With PBEsol, we obtain for the band of the rock of CH3 bonded to Si (the highest in wavenumber of 3 such; 3 modes per cell) at the reacting site before the step O-SiMe3* + GaMe3 → O-GaMe2* + SiMe4 (earlier: SiMe3(NMe2) binds at O-H and loses NMe2 as HNMe2) on α-cristobalite SiO2(101) with 4.9 single silanols per nm² (1.6 nm² cell) (remark: not checked against measurements; rough, from few k-points) an infrared intensity (per cell, summed over both in-plane directions) of 370 km/mol.